{"formula": "a-InGaZnO4 (cooling rate 3 K/ps)", "case": "Zn atom (neighbours O at 1.91, 1.96 and 2.11 Å; H at 1.56 Å; nearest metal Ga at 2.88 Å; 1.56 Å from the defect) at an O vacancy holding one H (charge -1; as H on metal; the missing O was bonded to 1 In, 1 Ga and 1 Zn; nearest metals Ga at 1.6 Å, In at 1.9 Å, Zn at 1.9 Å, Ga at 3.2 Å and In at 3.5 Å)", "xc": "HSE06 on r2SCAN geometries", "remark": "such values missed their lab check; a learned potential made the glass; metals trap two of the electrons, and in HSE06 such forms are almost never as stable as charge +1; includes a lasting rearrangement of the glass; the sign means little, as η is near 1", "⁶⁷Zn quadrupole coupling constant (C_Q) [MHz]": -31.8, "asymmetry parameter η of the electric field gradient tensor": 0.94}
{"formula": "amorphous phase of In-Ga-Zn-O with 2:1:3 cation stoichiometry", "case": "Zn atom (bonded to 4 O; 3.26 Å from the defect) at interstitial H (charge +1; as a hydroxyl; nearest metals Zn at 2.4 Å, Ga at 2.4 Å, In at 2.4 Å, Zn at 2.6 Å and In at 2.7 Å)", "xc": "r²SCAN", "remark": "such values missed their lab check; a learned potential made the glass; includes a lasting rearrangement of the glass", "⁶⁷Zn quadrupole coupling constant (C_Q) [MHz]": 9.6, "asymmetry parameter η of the electric field gradient tensor": 0.80}
{"formula": "Ga-Zn-O in the amorphous phase (Ga:Zn at. ratio 1:5)", "case": "Zn atom (bonded to 4 O at 1.94 to 2.00 Å) (the highest in coupling of 3 such), undefected host, quenched structure no. 7", "xc": "r²SCAN", "remark": "such values missed their lab check; a learned potential made the glass", "⁶⁷Zn quadrupole coupling constant (C_Q) [MHz]": 10.0, "asymmetry parameter η of the electric field gradient tensor": 0.46}
{"formula": "amorphous phase of In-Ga-Zn-O with 1:3:6 cation stoichiometry", "case": "Zn atom (bonded to 3 O and 1 H; to 4 O without the defect; 2.03 Å from the defect) at an O vacancy holding one H (charge +1; as H on metal; the missing O was bonded to 1 Ga and 3 Zn; nearest metals Ga at 1.8 Å, Zn at 2.0 Å, Zn at 2.3 Å, Zn at 2.8 Å and Ga at 3.4 Å)", "xc": "r²SCAN", "remark": "such values missed their lab check; a learned potential made the glass", "⁶⁷Zn quadrupole coupling constant (C_Q) [MHz]": 37.2, "asymmetry parameter η of the electric field gradient tensor": 0.67}
{"formula": "Ga-Zn-O in the amorphous phase (Ga:Zn at. ratio 1:1)", "case": "Zn atom (bonded to 4 O; 3.74 Å from the defect) at interstitial H (charge -1; as a hydroxyl; nearest metals Zn at 2.4 Å, Zn at 2.5 Å, Ga at 2.6 Å, Ga at 2.8 Å and Zn at 3.0 Å)", "xc": "LAK on r2SCAN geometries", "remark": "such values missed their lab check; a learned potential made the glass; metals trap two of the electrons; includes a lasting rearrangement of the glass", "⁶⁷Zn quadrupole coupling constant (C_Q) [MHz]": 16.9}
{"formula": "amorphous Ga-Zn oxide (Ga:Zn = 1:2)", "case": "Zn atom (bonded to 4 O; 3.50 Å from the defect) at an O vacancy (charge +2; the missing O was bonded to 1 Ga and 3 Zn; nearest metals Zn at 2.1 Å, Ga at 2.3 Å, Zn at 2.5 Å, Zn at 2.7 Å and Zn at 2.9 Å)", "xc": "LAK on r2SCAN geometries", "remark": "such values missed their lab check; a learned potential made the glass; includes a lasting rearrangement of the glass", "⁶⁷Zn quadrupole coupling constant (C_Q) [MHz]": 16.9}
{"formula": "In-Zn-O in the amorphous phase (In:Zn at. ratio 2:1)", "case": "Zn atom (bonded to 4 O; 3.97 Å from the defect) at an O vacancy holding one H (charge +1; as H on metal; the missing O was bonded to 4 In; nearest metals In at 1.9 Å, In at 2.4 Å, In at 2.4 Å, In at 2.8 Å and Zn at 3.5 Å)", "xc": "LAK on r2SCAN geometries", "remark": "such values missed their lab check; a learned potential made the glass", "⁶⁷Zn quadrupole coupling constant (C_Q) [MHz]": -13.9}
{"formula": "amorphous In-Zn oxide (In:Zn = 1:3)", "case": "Zn atom (bonded to 4 O; 2.90 Å from the defect) at an O vacancy with one H 3.5 Å away (charge -1; as H on metal; the missing O was bonded to 1 In and 3 Zn; the metals nearest to the vacant site are Zn at 1.5 Å, Zn at 2.0 Å, Zn at 2.1 Å, In at 2.1 Å and In at 3.5 Å)", "xc": "HSE06 on r2SCAN geometries", "remark": "such values missed their lab check; a learned potential made the glass; it may ionize in a larger cell; metals trap two of the electrons, and in HSE06 such forms are almost never as stable as charge +1", "⁶⁷Zn quadrupole coupling constant (C_Q) [MHz]": 17.6}
{"formula": "In-Zn-O in the amorphous phase (In:Zn at. ratio 1:2)", "case": "Zn atom (bonded to 4 O; 3.27 Å from the defect) at interstitial H (charge -1; as a hydroxyl; nearest metals Zn at 2.2 Å, Zn at 2.2 Å, Zn at 2.6 Å, In at 2.7 Å and In at 2.9 Å)", "xc": "r²SCAN", "remark": "such values missed their lab check; a learned potential made the glass; it may ionize in a larger cell; metals trap two of the electrons, and in HSE06 such forms are almost never as stable as charge +1", "⁶⁷Zn quadrupole coupling constant (C_Q) [MHz]": 17.1, "asymmetry parameter η of the electric field gradient tensor": 0.56}
{"formula": "In-Zn-O in the amorphous phase (In:Zn at. ratio 1:5)", "case": "Zn atom (bonded to 4 O at 1.89 to 2.06 Å), undefected host, quenched structure no. 3", "xc": "HSE06 on r2SCAN geometries", "remark": "such values missed their lab check; a learned potential made the glass", "⁶⁷Zn quadrupole coupling constant (C_Q) [MHz]": -22.0}
{"formula": "amorphous phase of In-Ga-Zn-O with 1:1:2 cation stoichiometry", "case": "Zn atom (neighbours O at 1.87, 1.96 and 1.98 Å; nearest metal In at 3.19 Å; 2.28 Å from the defect) at an O vacancy (charge +2; the missing O was bonded to 2 In and 2 Zn; nearest metals Zn at 2.3 Å, In at 2.3 Å, In at 2.4 Å, Zn at 2.9 Å and Zn at 3.2 Å)", "xc": "HSE06 on r2SCAN geometries", "remark": "such values missed their lab check; a learned potential made the glass; includes a lasting rearrangement of the glass", "⁶⁷Zn quadrupole coupling constant (C_Q) [MHz]": 49.8, "asymmetry parameter η of the electric field gradient tensor": 0.63}
{"formula": "In-Zn-O in the amorphous phase (In:Zn at. ratio 5:1)", "case": "Zn atom (bonded to 4 O; 3.06 Å from the defect) at an O vacancy holding one H (charge +1; as H on metal; the missing O was bonded to 3 In; nearest metals In at 2.1 Å, In at 2.3 Å, In at 2.4 Å, Zn at 3.1 Å and In at 3.8 Å)", "xc": "LAK on r2SCAN geometries", "remark": "such values missed their lab check; a learned potential made the glass", "⁶⁷Zn quadrupole coupling constant (C_Q) [MHz]": -20.8}